| Crystal | Symmetry | Theory | Elastic constant C44 [GPa] | ν_VRH | Longitudinal sound velocity vl (polycrystalline) [km/s] | Speed of sound (shear waves, polycrystal) [km/s] | Debye temperature from elastic wave velocities [K] |
|---|---|---|---|---|---|---|---|
| Sr2RhAl | R3m, no. 160 | PET-OMat-S (machine-learned potential) | 9.00 | 0.314 | 3.598 | 1.876 | 193.8 |